| Crystal | Symmetry | System | Method | Result |
|---|---|---|---|---|
| Zr2Nb3N5 | R-3m | on the lattice of Ru2Nb3N5 | PBE | nearest-neighbor distance averaged over all atoms 2.181 Å; average distance from the Zr site to its 6 nearest neighbors 2.213 Å |
| TeP2 | P63/mmc | on the lattice of WP2 | PBE | nearest-neighbor distance averaged over all atoms 2.119 Å; average distance from the Te site to its 6 nearest neighbors 2.510 Å |